Computed values

formula; system; functional; remark; vacuum level at the polarization's positive face minus that at its negative face [eV]
freestanding Hf0.5Zr0.5O2 membrane with (011) faces and 8 cation layers, derived from the polar oIII polymorph (Pca2_1); polar axis c, Hf and Zr in alternate planes, with 3 HCl taken up on each face per 37 Å² cell; r2SCAN on r2SCAN+rVV10 geometries; "not checked against measurements; it may have no barrier to the lower form; some molecules are loosely bound and turn easily; sensitive to the arrangement of H; only metastable"; -0.62